model 2 of the a-SiO$_{2}$/a-InGaZnO$_{4}$ interface with a nearby O vacancy and added Se, z = 0.5 Å into amorphous InGaZnO$_{4}$, with z = 0 at interface 1 by HISS (remark: one site in one model; shallow levels aren't counted; includes a wider rearrangement of the stack) → stable defect charge at E$_{F}$ − E$_{V}$ = 0, with E$_{V}$ that of a-InGaZnO$_{4}$ 2 e, stable charge state with the Fermi level at the conduction band minimum of a-InGaZnO$_{4}$ 0.00 e
WSi2, (1 1 -1) surface, C11b structure, unreconstructed, vicinal to (110), lowest-energy edge termination in PBEsol at midway chemical potentials, whose least coordinated atom is Si with 5 neighbours, with 1 more Si atom per period than the crystal and its terraces would have by r²SCAN+rVV10 on rescaled PBEsol geometries (remark: not checked against measurements) → surface formation energy (chemical potentials midway between the pure elements' limits) 2.59 J m-2
gaseous BMe(OEt)⁺, singlet, cation of: ethoxo(methyl)boron by ωB97X-D3(BJ) → Hirshfeld charge on B 0.51 e, methyl ligand Hirshfeld charge q(Me) 0.20 e, Hirshfeld charge on the ethoxy ligand 0.29 e
isolated neutral Ne–Hg atom pair, lowest electronic state found, head-on collision, vs. center-of-mass energy by scalar-relativistic ωB97M-V (remark: not checked against measurements) → internuclear separation at closest approach for E = 1000 eV 0.534 Å, internuclear separation at closest approach for E = 3000 eV 0.364 Å
pristine Ru(0001), bis(cyclopentadienyl)ruthenium adsorbed on a full inhibitor layer of butylphosphonic acid (bound by BuPO3H2 → PC4H10O3* + ½ H2; 5.7 per nm²), less one molecule per cell,, slab cell with a surface area of 1.57 nm² by transition-state theory on r²SCAN+rVV10 (remark: not checked against measurements; the reference layer relaxed to a lower form; with estimated vibrations) → activation energy for molecular desorption from the Arrhenius equation at 250 °C 0.42 eV, base-10 logarithm of the Arrhenius A factor for non-dissociative desorption in s⁻¹ at 250 °C 16.3, common logarithm of k$_{des}$ in s⁻¹ for the molecularly adsorbed species leaving intact at 150 °C 11.3, common logarithm of k$_{des}$ in s⁻¹ for the molecularly adsorbed species leaving intact at 250 °C 12.3, common logarithm of k$_{des}$ in s⁻¹ for the molecularly adsorbed species leaving intact at 350 °C 12.9
α-cristobalite SiO$_{2}$(101) surface with a coverage of 4.9 F/nm², etch step (*O)SiF3 + H(g) → *OH + SiF3(g) (H• breaking the last Si-O back bond, from the O side; once the site has reacted with 2 HF), 1.63 nm² slab model by transition-state theory on HSE06-D3(BJ)//r²SCAN+rVV10 (remark: this method missed its lab check on barriers; a lower path may exist; semilocal DFT tends to lower or remove radicals' barriers) → log10 of the reaction rate per free site in s⁻¹ from the gas phase at 1 Torr and 25 °C -23.1, log10 of the reaction rate per free site in s⁻¹ from the gas phase at 1 Torr and 250 °C -10.9, log10 of the reaction rate per free site in s⁻¹ from the gas phase at 1 Torr and 600 °C -4.5
rhodium in place of an tantalum atom in amorphous TaN, site-averaged by DFT (r2SCAN) (remark: not checked against measurements; a learned potential made the glass; sites were chosen for an easy hop of the host's atom) → activation barrier for a jump into an adjacent vacant Ta site 0.32 eV
beta-Si$_{3}$N$_{4}$, point defect Sc$_\text{Si}$, lowest formation energy configuration for each q by hybrid DFT (HSE06) (remark: not checked against measurements) → V$_{rel}$ (q = -1, E$_{F}$ = VBM) 12.0 Å^3, relaxation volume of the defect with charge -1, electron chemical potential at the CBM 9.8 Å^3, ∂E^f/∂ε$_{biax}$, (001) plane, tensile ε > 0, q = -1, E$_{F}$ = VBM -243 meV/%, dE_f/dε for uniaxial stress ∥ [100] (ε > 0 in tension, q = -1, E$_{F}$ = E$_{VBM}$, min. over orientations) -121 meV/%, max. dE_f/dε over orientations (uniaxial stress ∥ [100], tensile ε > 0, q = -1, E$_{F}$ = E$_{VBM}$) -33 meV/%
h-BN [P63/mmc], interstitial K by r²SCAN+rVV10 (remark: this charge state isn't settled) → nearest-neighbour distance d$_{NN}$ of K (neighbour: B), charge 0 2.43 Å
wurtzite GaN, nearest-neighbor Al$_\text{Ga}$–N$_\text{i}$ pair, charge 0, spin 1/2, about C1 symmetry, nucleus: Al with 5 N at 1.85 to 2.15 Å, part of the defect, 1.85 Å from the atom with the most spin by hybrid DFT (HSE06) → ²⁷Al quadrupolar coupling constant 9.55 MHz, asymmetry parameter η 0.42, spin-up minus spin-down electron count in the atom's Voronoi cell 0.007 electrons, integrated s spin density inside the atomic PAW sphere -0.001 electrons, site-projected net spin of p character (PAW sphere) -0.001 electrons, d contribution to the site's PAW-sphere spin magnetisation 0.004 electrons
w-GaN:La with La at 33.3% of cation sites, cell and ions relaxed to zero stress, single Ga$_{32}$La$_{16}$N$_{48}$ SQS cell by r²SCAN+rVV10 → effective coordination number around Ga 3.9, average length of bonds to Ga 1.981 Å, effective coordination number around La 4.0, average length of bonds to La 2.376 Å, effective coordination number around N 3.2, average length of bonds to N 2.018 Å
a-InGaZnO$_{4}$ model prepared by cooling at 270 K/ps, In atom (bonded to 5 O; 3.02 Å from the defect) at an O vacancy (charge 0; the missing O was bonded to 2 In and 1 Ga; nearest metals Ga at 1.1 Å, In at 2.0 Å, In at 3.0 Å, Zn at 3.2 Å and In at 3.6 Å) by LAK on r²SCAN geometries (remark: such values missed their lab check, which had only other elements; a learned potential made the glass; includes a lasting rearrangement of the glass) → ¹¹⁵In NMR quadrupolar coupling parameter C_Q 118 MHz